[HSE06 hybrid DFT] rhombohedral Li1 Lu1 Se2 (R-3m): total magnetic moment per atom = 0.00 Bohr magnetons per atom
[PBEsol+U+V] K4Co3FeO8 (P4mm), element: Co: average U value from linear response theory = 6.69 eV, mean extended Hubbard parameter V for metal–ligand pairs (linear response) = 1.16 eV, d-orbital contribution to the valence band maximum from PBEsol+U+V = 14 %
[DFT (PBE)] tetragonal iron monoboride (I41/amd): theoretical density = 6.91 g/cm^3, formation energy with respect to competing phases = -65 meV atom⁻¹, cohesive energy per atom = 5.97 eV per atom, electronic density of states at the Fermi level N(EF) = 0.67 per eV per atom; vs lab value: FeB (Pnma): density 6.75 g/cm³
[r2SCAN meta-GGA] LiCeIrSi2 (P4/nmm): total magnetic moment per atom = 0.00 Bohr magnetons per atom